With PBEsol on r2SCAN+rVV10 geometries, we obtain for a wurtzite AlN (10-10) slab model (space group P63mc, 6 cation layers, no substrate) (2×1 slab, coverage of 2 H2O per 31 Å² on each face) (remark: not checked against measurements) an energy with respect to bulk wurtzite (P63mc) and gas-phase H2O at 0 K of -138.9 meV per cation.